At the DFT-r2SCAN level, CaYCu4 in Imm2 shows an interband ε2 (3 eV) of 9.2 and an interband ε2 (5 eV) of 4.5. According to DFT-r2SCAN, W2N3 (ditungsten trinitride) in Cm, No. 8 has an interband ε2 (0.5 eV) of 3.7, an interband ε2 (0.75 eV) of 3.9, an interband ε2 (1 eV) of 3.9, an interband ε2 (1.25 eV) of 4.4, an interband ε2 (1.5 eV) of 7.9 and an interband ε2 (2 eV) of 9.7. At the DFT-r2SCAN level, BaRh2Sn2 in P4/nmm, No. 129 shows an interband ε2 (3 eV) of 6.5 and an interband ε2 (5 eV) of 5.9. According to DFT-r2SCAN, AgPd6Rh in P4/mmm, No. 123 has an interband ε2 (3 eV) of 9.9 and an interband ε2 (5 eV) of 4.9. According to DFT-r2SCAN, Mg2Ir5SnSi2 in P4/mbm has an interband ε2 (3 eV) of 11 and an interband ε2 (5 eV) of 7.3. At the DFT-r2SCAN level, Al4CoFe3 in P4/mmm, No. 123 shows an interband ε2 (3 eV) of 12 and an interband ε2 (5 eV) of 10. At the r²SCAN+rVV10 level, Tl2Cu2GeTe4 in Fmm2 shows an interband ε2 (3 eV) of 15 and an interband ε2 (5 eV) of 9.2. According to DFT-r2SCAN, AuHfN in R-3m, No. 166 has an interband ε2 (3 eV) of 10 and an interband ε2 (5 eV) of 5.6. According to DFT-r2SCAN, Cu3PtTi8 in P4/mmm, No. 123 has an interband ε2 (0.5 eV) of 61, an interband ε2 (0.75 eV) of 59, an interband ε2 (1 eV) of 38, an interband ε2 (1.25 eV) of 36, an interband ε2 (1.5 eV) of 32 and an interband ε2 (2 eV) of 30. According to DFT-r2SCAN, rock-salt InAs in Fm-3m has an interband ε2 (0.5 eV) of 8.3, an interband ε2 (0.75 eV) of 3.1, an interband ε2 (1 eV) of 2.3, an interband ε2 (1.25 eV) of 2.1, an interband ε2 (1.5 eV) of 2.2 and an interband ε2 (2 eV) of 23. According to DFT-r2SCAN, Rh3ScSn2 in P-3m1, No. 164 has an interband ε2 (3 eV) of 14 and an interband ε2 (5 eV) of 9.6. At the DFT-r2SCAN level, ordered Hf0.75Ti0.25C in Pm-3m, No. 221 shows an interband ε2 (0.5 eV) of 28, an interband ε2 (0.75 eV) of 32, an interband ε2 (1 eV) of 26, an interband ε2 (1.25 eV) of 20, an interband ε2 (1.5 eV) of 17 and an interband ε2 (2 eV) of 15.